Simulation summary

Crystal & Symmetry & Case & Method & Remark & Substitution energy [eV] \\
\hline
Ga4In2Te5Se & - & substitutional Sb impurity at the Te site (Sb_{Te}) (site 3 of 5) in a sheet, substituted fraction x = 1/15 & DFT (r2SCAN) & doubtful & 1.6 \\
Ga2Cu3Y & Cmmm, orthorhombic & substitutional Zn impurity at the Cu site (Zn_{Cu}) (8-fold site), substituted fraction x = 1/18 & vdW-DF-C09 & doubtful: it includes the strain energy of another functional's geometry & -0.3 \\
tantalum disilicide & P3212, trigonal & substitutional Mn impurity at the Ta site (Mn_{Ta}), substituted fraction x = 1/9 & DFT (r2SCAN) & - & 1.7 \\
Ga2Al2P3Sb & Pm & Se substituting for Sb, 1 in 4 & DFT (r2SCAN) & - & -0.2 \\
ordered PbS0.125Se0.75Te0.125 & Cmmm, orthorhombic & substitutional Cl impurity at the Se site (Cl_{Se}) (site 2 of 2), substituted fraction x = 1/12 & DFT-PBEsol & - & -0.3 \\
GaZn5Mn2 & Pbam, orthorhombic & substitutional In impurity at the Ga site (In_{Ga}), substituted fraction x = 1/4 & DFT-PBEsol & - & 0.8 \\
PdVNb6 & I4/mmm, tetragonal & substitutional W impurity at the vanadium site (W_{V}), substituted fraction x = 1/4 & mBEEF & doubtful: it includes the strain energy of another functional's geometry & -0.1 \\
wurtz-stannite FeCu2SiS4 & - & substitutional Ga impurity at the Si site (Ga_{Si}), substituted fraction x = 1/4 & DFT (r2SCAN) & - & 0.0 \\
t-lanthanum vanadate & - & substitutional Pd impurity at the vanadium site (Pd_{V}), substituted fraction x = 1/6 & hybrid DFT (HSE06) & - & 11.8 \\
Zn2Pt7Ca3 & C2/m, monoclinic & substitutional Cd impurity at the Zn site (Cd_{Zn}), substituted fraction x = 1/6 & DFT (r2SCAN) & - & 0.8 \\
In3AsSb2 & P1 & Ga substituting for In (next to 3 As, 2 In and 1 Sb), 1 in 18 & DFT-PBEsol & - & 0.0 \\
keatite (silica) & P43212, tetragonal & substitutional Al impurity at the Si site (Al_{Si}) (site 1 of 2), substituted fraction x = 1/12 & DFT-PBEsol & - & 2.6 \\
SnYSe2O & Cmme, orthorhombic & substitutional Gd impurity at the Y site (Gd_{Y}), substituted fraction x = 1/6 & PET-OMat-S (machine-learned potential) & doubtful: it includes the strain energy of another functional's geometry & 0.1 \\
CdHg3ZnTe5 & R3m & Sb substituting for Te (site 4 of 5), 1 in 20 & DFT (r2SCAN) & - & 1.5 \\
Pb3SnS4 & Pm & Bi substituting for Sn, 1 in 4 & rVV10 & doubtful & 0.7 \\
In2CaTe4 & Cccm, orthorhombic & substitutional Br impurity at the Te site (Br_{Te}) (site 2 of 2), substituted fraction x = 1/16 & r²SCAN+D3(BJ)-ATM & doubtful: it includes the strain energy of another functional's geometry & -0.4 \\